Computed values

PBEsol predicts that randomly distributed Lu vacancies in Al₂Lu (#227) (c = 5.9/100 per lattice site, or 18% relative to Lu sites only) has a typical d_NN(Lu–Lu) of 3.34 Å, a typical separation of Lu from its nearest Al neighbour of 3.12 Å and a typical d_NN(Al–Al) of 2.68 Å.